DFT results

formula & space group & system & functional & remark & result \\
\hline
MoWO6 & P2_1, #4 & - & PET-MAD-S 1.6 (machine-learned potential) & doubtful: this method may have relaxed the cell to another structure than the given one; without LO-TO splitting & highest zone-center phonon 989 cm⁻¹ \\
Pb3C2Ge & P3m1, #156 & - & GGA-PBEsol & - & volume 22.4 Å³ per atom \\
Li4NbO4 & I4/m & +0.5% biaxial strain in the (001) plane & PET-OMAD-S (machine-learned potential) & - & energy relative to the unstrained cell 0.303 meV/atom; mean in-plane stress, positive in tension 0.909 GPa \\
HgCdSe2 & P3m1, #156 & - & WC & - & calculated band gap 0.00 eV \\